V_O–2H complex near the o-Hf0.5Zr0.5O2(100)/a-SiO2 interface, 5.9 Å from interface 1, on the orthorhombic Hf0.5Zr0.5O2 side; HISS (remark: one site in one model; a metastable level in HSE06; the same calculation in HSE06 missed its lab check); CTL (+2/+1) relative to the o-Hf0.5Zr0.5O2 VBM 5.44 eV; CTL (+1/0) relative to the o-Hf0.5Zr0.5O2 VBM 2.64 eV